Simulation summary

Q: What does MEAM (force field) give for TiPd$_{2}$ in I4/mmm (-1.5% axial strain in the [100] direction)?
A: The total energy per atom referenced to zero strain is 0.623 meV atom⁻¹ and the uniaxial stress (tension positive) is -0.849 GPa.